Simulation summary

crystal  symmetry  system  functional  calculated E_gap [eV]  measured
Hf3Zr2N4  C2/m  at 2.5 GPa  MS-B86bl  0.00  -
tungsten oxide (WO3)  P-42_1m, No. 113  -  HSE06@PBE  2.72  WO3 (P21/c): band gap 2.75 eV (crystalline)
SeO2  P2_12_12_1, No. 19  -  HSE06+D3  4.79  -
Ta-Co-Ni compound TaCoNi2  P4/mmm, No. 123  -  HSE06  0.00  -